DFT results

With rev-vdW-DF2, we obtain for the Al(CH3)2ClF + TiF3 → Ti(CH3)F3 + Al(CH3)ClF reaction with all species adsorbed on Al-terminated Al3Ti(110) (remark: this method missed its lab check; a lower minimum lies just before the saddle) an activation energy relative to the separately adsorbed reactants of 1.17 eV.

Calculations on the reaction Ir(hfac)(CO)2* + O* → Ir(CF3C(O)CC(CF3)O)(CO)2* + OH* on Ir(211) (hfac: hexafluoroacetylacetonate) with optB88-vdW//rev-vdW-DF2 (remark: the same calculation in rev-vdW-DF2 missed its lab check) yield an activation energy relative to the separately adsorbed reactants of 2.23 eV.

With RPBE//rev-vdW-DF2, we obtain for the surface reaction MoF5(ads) + SiH3(ads) → MoF4(ads) + SiH3F(ads) on Mo(110) (remark: the path may rise further; only an estimate, as no saddle converged) an activation energy relative to the separately adsorbed reactants of 0.71 eV.

With optB88-vdW//rev-vdW-DF2, we obtain for the reaction RuCp2* + O* → Ru(Cp)* + cyclo[CH(O)CHCHCHCH]* on Ru(10-11) (remark: the same calculation in rev-vdW-DF2 missed its lab check; the path may rise further; only an estimate, as no saddle converged) an activation energy relative to the separately adsorbed reactants of 1.34 eV.

Calculations on the reaction MoO2Br2* + Si* → MoO2Br* + SiBr* on Si-terminated tetragonal MoSi2(112) with r²SCAN+rVV10//rev-vdW-DF2 (remark: the same calculation in rev-vdW-DF2 missed its lab check) yield an activation energy relative to the separately adsorbed reactants of 0.87 eV.

With optB88-vdW//rev-vdW-DF2, we obtain for the surface reaction Al(CH3)2(ads) + RhF6(ads) → Al(CH3)2F(ads) + RhF5(ads) on Rh(111) (remark: the same calculation in rev-vdW-DF2 missed its lab check; the saddle is only one stage's, and another may be higher; a lower minimum lies just before the saddle; DFT didn't follow the whole path; the top lies below the separated reactants or products) an activation energy relative to the separately adsorbed reactants of -0.09 eV.

Calculations on the reaction CH3CH(CH)NCHCNC(CH2)CH2* + O* → CH3CH(C)NCHCNC(CH2)CH2* + OH* on Ni(111) with r²SCAN+rVV10//rev-vdW-DF2 (remark: the same calculation in rev-vdW-DF2 missed its lab check; its magnetic state may differ from rev-vdW-DF2's) yield an activation energy relative to the separately adsorbed reactants of 1.45 eV.

Calculations on CH3N(CH3)CH2CHN(CH3)CH3* + O* → CH3N(CH3)CHCHN(CH3)CH3* + OH* on Co(0001) with optB88-vdW//rev-vdW-DF2 (remark: the same calculation in rev-vdW-DF2 missed its lab check) yield an activation energy relative to the separately adsorbed reactants of 1.24 eV.

Calculations on RhH(PF3)4* + H* → Rh(PF3)4* + H2* on RhAl(110) (Al/Rh termination) with optB88-vdW//rev-vdW-DF2 (remark: the same calculation in rev-vdW-DF2 missed its lab check; the barrier may be too low, as DFT didn't follow the whole path) yield an activation energy relative to the separately adsorbed reactants of 0.67 eV.

Calculations on the reaction Al(N(CH3)2)2* + TaI5* → Al(N(CH3)2)2I* + TaI4* on Al-terminated Al3Ta(110) with rev-vdW-DF2 (remark: this method missed its lab check) yield an activation energy relative to the separately adsorbed reactants of 0.00 eV.

With RPBE//rev-vdW-DF2, we obtain for the reaction Ta((CH3)3CNH)(NH)* + H* → Ta(NH)* + (CH3)3CNH2* on N-terminated ε-TaN(10-11) (remark: the saddle is only one stage's, and another may be higher; DFT didn't follow the whole path) an activation energy relative to the separately adsorbed reactants of 2.36 eV.

With RPBE//rev-vdW-DF2, we obtain for Nb(CH3O)2(a) + H(a) → Nb(CH3O)(a) + CH3OH(a) on NbSi2(10-12) (Si-terminated) (remark: a lower path, on which other bonds change too, may exist; only an estimate, as no saddle converged) an activation energy relative to the separately adsorbed reactants of 1.92 eV.